SrAg4Cd (space group P-6m2) / DFT-PBEsol / bulk modulus B0: 72 GPa
Li4CoSbO6 (space group C2) / r2SCAN+U+rVV10 / bulk modulus B0: 122 GPa
SrMg2Cu9 (space group P63/mmc) / DFT-r2SCAN / bulk modulus B0: 98 GPa
Pt3Te2 (space group R32) / DFT-r2SCAN / bulk modulus B0: 118 GPa
Y3WO7 (space group C2221) / DFT-r2SCAN / bulk modulus B0: 156 GPa
CuMn2Te4 (space group Fd-3m) / DFT-r2SCAN / bulk modulus B0: 54 GPa
Ta2Ge (space group Pnma) / DFT-r2SCAN / bulk modulus B0: 210 GPa
HfSBr (space group R3m) / r2SCAN+rVV10 / bulk modulus B0: 43 GPa
SrFe2(SeO3)4 (space group P2/m) / r2SCAN+U / bulk modulus B0: 54 GPa
SrIrAs (space group P213) / r2SCAN+rVV10 / bulk modulus B0: 96 GPa
GaVO4 (gallium vanadate) (space group Cmcm) / DFT-r2SCAN / bulk modulus B0: 112 GPa
YSCl (space group Pmmn) / r2SCAN+rVV10 / bulk modulus B0: 31 GPa